- SnO₂ in the amorphous state, reaction Sn-O + CH3OH → Sn-OCH3 + H-O of one molecule with one Sn-O bond, at one 2.28 Å bond picked as typical, with the attacked Sn bonded to 6 O, and the leaving O to 3 Sn at angles of 100° and 136° to the bond: rev-vdW-DF2 on r2SCAN+rVV10 geometries (remark: the same calculation in r2SCAN+rVV10 missed its lab check on reaction energies; a learned potential made the glass; other bonds change too; the search is unsure in glasses with a metal; the molecule falls apart with no barrier) reaction energy relative to the gas-phase molecule and the pristine glass (negative = exothermic) 3.74 eV